Calculated properties

* MnH2CPO6 (C2/m, monoclinic): HSE06 calculated band-gap energy 4.5 eV
* Ca2ZnOsO6 (P21/c, monoclinic): HSE06 calculated band-gap energy 0.9 eV
* Ca2Pt2Ag (Immm, orthorhombic): r2SCAN calculated band-gap energy 0.0 eV
* CaNi2Sn (P63/mmc, hexagonal): r2SCAN calculated band-gap energy 0.0 eV
* Hf4Co4Ge7 (I4/mmm): HSE06 calculated band-gap energy 0.0 eV
* Sc6WO12 (R-3, rhombohedral): GW (G₀W₀@r2SCAN) calculated band-gap energy 5.1 eV
* LaIr2SnSb (P4/nmm): HSE06 calculated band-gap energy 0.0 eV
* Tl2GeCl2F4 (C2/m, monoclinic): HSE06 calculated band-gap energy 4.6 eV